Simulation summary

1. RbW2O6 [Pmma, no. 51]: r²SCAN density ρ 7.31 g/cc, formation energy ΔE_cp relative to the most competing phases 9 meV/atom, E_coh per atom 6.10 eV/atom, Fermi-level density of states 0.22 per eV per atom
2. LiYF4 [I41/a]: r2SCAN+rVV10 density ρ 4.05 g/cc, formation energy ΔE_cp relative to the most competing phases 1 meV/atom, E_coh per atom 5.68 eV/atom [expt.: density = 3.968 g/cm³]
3. Ga8BiAs7 [F-43m, no. 216]: r²SCAN density ρ 5.63 g/cc, formation energy ΔE_cp relative to the most competing phases 37 meV/atom, E_coh per atom 3.18 eV/atom
4. KBa6CaBi3Te3 [R3, no. 146]: r2SCAN+rVV10 density ρ 5.53 g/cc, E_coh per atom 3.75 eV/atom